Computed values

compound  symmetry  system  theory  result
NbWMo2Se8  Cm, No. 8  neutral selenium-on-molybdenum antisite (Se_Mo) (site 2 of 2), 24-site supercell  r2SCAN+rVV10  density of states within about 0.4 eV of the Fermi level 0.423 states/eV per atom
Mg9In4  I4/m, No. 87  -  HSE  density of states within about 0.4 eV of the Fermi level 0.332 states/eV per atom
(100)-oriented SrMgAgSn2 surface  I-4m2, No. 119  slab thickness = 11.5 Å  r²SCAN  work function 3.73 eV
VMnAl2  P4/mmm, No. 123  cobalt substituting for manganese (Co_Mn), 1 out of 8  MACE-MPA-0 (machine-learned potential)  substitution energy -0.02 eV
CaHfPd6  P4/mmm  Ba substituting for Ca, 1 in 4  r²SCAN  substitution energy 1.00 eV
La6IrTe2  P31m  -  optPBE-vdW  density of states within about 0.4 eV of the Fermi level 1.104 states/eV per atom
Na3LiWO5  P-1  (010) surface, 11.4 Å film  HSE  electron affinity 1.10 eV
LiF (lithium fluoride)  -  neutral native lithium interstitial (Li_i), 32-site supercell  mBJ  net spin moment of the cell 1 μB; largest spin moment on one atom 0.079 μB